Crystal; Space group; Case; Theory; Remark; Result
Mg3ZnSe3Te; Pmm2; -; SevenNet-0 (machine-learned potential); -; volume 27.7 Å³/atom
InSb2Se; R3m, rhombohedral; 2D form, number of layers: 3; r2SCAN meta-GGA; -; computed band gap 0.00 eV
Au2CaBaAs2; P-3m1, trigonal; neutral Ba_i defect, supercell size: 24 atoms, reference: pure elements; rev-vdW-DF2; doubtful: it includes the strain energy of another functional's geometry; formation energy 2.48 eV
beta-Cu3Ti (100); -; 4.3-Å-thick slab; HSE06 hybrid DFT; -; computed band gap 0.00 eV
PtRhYSi2; I-4m2, tetragonal; -; r²SCAN+D3(BJ); -; density of states within about 0.4 eV of the Fermi level 0.475 states/eV per atom
InCaClBr2; Cmcm, orthorhombic; neutral V_Br defect, supercell size: 30 atoms; HSE06 hybrid DFT; -; "computed widest gap near the Fermi level 2.395 eV; computed gap between filled and empty levels 0.923 eV; net spin moment of the cell 1 μB; largest spin moment on one atom 0.134 μB"
W6V5Ta; -; thin (001)-oriented layer, roughly 13 Å in thickness, a {110} face of the cubic parent, outermost vanadium substituted with niobium; HSE06 hybrid DFT; -; density of states within about 0.2 eV of the Fermi level 0.616 states/eV per atom
TiInAg2CuSe4; P-42m, tetragonal; -; DFT-LDA; -; mean electron effective mass 0.63 m_e
RuCr4 (100); I4/m, tetragonal; 6.4-Å-thick slab; DFT (PBEsol); -; work function 4.37 eV
Mn4WNb; F-43m, cubic; -; HSEsol; -; "density of states within about 0.4 eV of the Fermi level 0.687 states/eV per atom; spin polarisation near the Fermi level 54.65 %; largest spin moment on one atom 3.758 μB"
GaInN2; Amm2, orthorhombic; neutral V_N defect (site 4 of 5), supercell size: 32 atoms, reference: pure elements; PET-OMat-S (machine-learned potential); -; formation energy 2.08 eV
BeAg2SiTeSe3; P1; -; DFT (PBEsol); -; "Poisson's ratio (Hill average) 0.353; longitudinal speed of sound in a polycrystal 3.970 km/s; transverse speed of sound in a polycrystal 1.892 km/s; elastic Debye temperature 222.7 K"
Pb3O4 (100); Pbam, orthorhombic; 17.0-Å-thick slab; HSE06 hybrid DFT; -; electron affinity 4.35 eV
Y2Ge5 (100); Pmmn, orthorhombic; 9.7-Å-thick slab; vdW-DF-cx; -; density of states within about 0.2 eV of the Fermi level 0.466 states/eV per atom
GdSbO4; P2/c, monoclinic; -; r2SCAN meta-GGA; -; bulk modulus 132 GPa
Al2BaS4 (100); P4/nbm, tetragonal; 7.7-Å-thick slab; HISS+SOC; doubtful: it includes the strain energy of another functional's geometry; surface energy 0.24 J/m2